Computed values

When the sodium iron oxide NaFe5O8 in R-3m, rhombohedral is calculated with r2SCAN+U, the highest magnetic moment on any atom is 3.95 μ_B, the magnetic polarization J is 0.39 T and the FM stabilisation energy against the most favourable competing order is -253 meV per magnetic atom.
When the rubidium sodium chromium oxide RbNa2CrO4 in I-42m, tetragonal is calculated with r2SCAN+U, the magnetic moment is 0.0 μB/atom.
When (NH4)2(I2)I2 in C2/m, monoclinic is calculated with DD-RSH-CAM with spin-orbit coupling, the calculated energy band gap is 3.5 eV.
We ran r2SCAN on Ag5H2F12 in P21/c, monoclinic and found that its heat of formation is -1.4 eV atom⁻¹.
We ran HSE06 on the lithium scandium sulfide LiScS2 in Pm, monoclinic and found that its calculated energy band gap is 2.1 eV.
When Al(OH)3 in R3c, rhombohedral is calculated with r2SCAN, the calculated energy band gap is 6.2 eV.
When B7O9F3 in P1, triclinic is calculated with r2SCAN+rVV10, the heat of formation is -2.6 eV atom⁻¹.
When RbCrO2 in R-3m (start: HSE06) is calculated with spin-polarised G0W0 from HSE06 (with PBE+U's spin-orbit coupling added), the G0W0(HSE06) quasiparticle gap including SOC is 4.36 eV, the CBM spin splitting (G0W0+SOC, HSE06 starting point) is 0.68 eV and the HSE06+G0W0+SOC energy of the lowest empty d level relative to the conduction band minimum is 0.00 eV.
We ran r2SCAN on CsRuSiO5 in P4/nmm, tetragonal and found that its average volume per atom is 19 A^3/atom.
We ran r2SCAN+rVV10 on the indium gallium selenide InGaSe2 in R3m, rhombohedral and found that its heat of formation is -0.6 eV atom⁻¹.
When YThFe4Ge4 in P4/mmm is calculated with r2SCAN (remark: the magnetic order is undecided), the magnetic moment is 0.0 μB/atom.
When BaAl3Ge3 in Pm-3n is calculated with r2SCAN, the magnetic moment is 0.0 μB/atom.